Zinc-site magnesium in tetragonal Ba₂Zn (I4/mmm, No. 139) (sublattice concentration 1/9) was studied in rMS-RPBEl, where its electronic density of states near the Fermi level (within about 0.4 eV) equals 0.986 states/eV per atom.
Within DFT-PBEsol, trigonal BaO₆PdSb (P312, No. 149) is found to have an elastic stiffness constant C33 of 105.8 GPa, an elastic stiffness constant C44 of 33.02 GPa, a ν_VRH of 0.332, a vL (polycrystal) of 5.004 km s⁻¹, a transverse acoustic velocity vT in polycrystalline form of 2.509 km s⁻¹ and a Debye temperature (elastic) of 337.3 K.
Within DFT-HSE06, tetragonal Cu₂La₄O (I4/mmm, No. 139) is found to have an electronic density of states near the Fermi level (within about 0.4 eV) of 0.686 states/eV per atom.
The (112̄0) face of trigonal NiO₆SrTe (P312, No. 149) (10.0 Å thick film) was studied in r²SCAN+rVV10 (remark: doubtful: the cells may be in different spin or electronic states, so their differences needn't come from the stated change), where its EA equals 5.9 eV.
Within vdW-DF3-opt1, the (110) face of cubic RhRuTi₂ (Fm3̄m, No. 225) (4.3 Å thick film) (remark: doubtful: it includes the strain energy of another functional's geometry) is found to have a surface energy γ of 2.3 J m⁻².
Within PET-OMat-S+D3(BJ) (machine-learned potential), bismuth-site antimony (site 2 of 2) in rhombohedral Bi₂O₆PdSr (R3, No. 146) (sublattice concentration 1/8) is found to have a substitution energy E_sub of 0.2 eV.
Within EAM (force field), rhombohedral Ag₂Co₃Cu₂ (R3m, No. 160) is found to have a VRH shear modulus G of 40.03 GPa, a VRH-averaged elastic modulus E of 109.4 GPa, an elastic stiffness constant C11 of 203.3 GPa, an elastic stiffness constant C12 of 106.4 GPa, an elastic stiffness constant C13 of 93.27 GPa and an elastic stiffness constant C33 of 232.6 GPa.
Within DFT-HSE06, zirconium-site yttrium in orthorhombic InSb₂Zr (Amm2, No. 38) (sublattice concentration 1/6) is found to have an electronic density of states near the Fermi level (within about 0.4 eV) of 0.298 states/eV per atom.
hexagonal Ag₇Au₂ (P6̄2m, No. 189) was studied in EAM (force field) (remark: without LO-TO splitting), where its ω_max(Γ) equals 160 cm^-1.
Aluminum-site iron (2-fold site) in hexagonal Al₉BaNi₂ (P6/mmm, No. 191) (sublattice concentration 1/18) was studied in DFT-r2SCAN, where its substitution energy E_sub equals 0.6 eV.
Within TASK, a neutral bromine vacancy defect in monoclinic HgC₄N₂H₄Br₂ (C2/m, No. 12) (calculated in a cell of 26 atoms) is found to have a M_tot per cell of 1.001 Bohr magnetons and a largest on-site spin moment of 0.401 Bohr magnetons.
The (010) face of monoclinic CGa₂Mn₂Sc₂ (C2/m, No. 12) (8.2 Å thick film) was studied in DFT-HSE06, where its electronic density of states near the Fermi level (within about 0.2 eV) equals 0.345 states/eV per atom, its degree of spin polarisation around EF equals 13.34 % and its largest on-site spin moment equals 3.527 Bohr magnetons.
Within DFT-PBEsol, the (100) face of tetragonal Mg₃MnO₄ (I4/mmm, No. 139) (10.6 Å thick film) (remark: not the ground state) is found to have a magnetic moment per atom of 0.6 μ_B/atom.
Within DFT-PBEsol, Cs2RbMnO4 (Imm2) is found to have a wavenumber of the lowest-lying optical phonon at the Brillouin zone centre (negative if imaginary) of 46.73 cm^-1.
Within PET-OMat-S (machine-learned potential), neutral iron on the silicon site (site 2 of 4) in orthorhombic FeLa₂RuSi₄ (Amm2, No. 38) (32-atom supercell, elemental reference states) is found to have a defect formation enthalpy ΔHf of 2.2 eV.
Within MVS, selenium-site chlorine in monoclinic AuSeTl (C2/m, No. 12) (sublattice concentration 1/12) (remark: doubtful: the average over energy may be far from the value at the Fermi level itself, and can even change the other way) is found to have an electronic density of states near the Fermi level (within about 0.4 eV) of 0.105 states/eV per atom.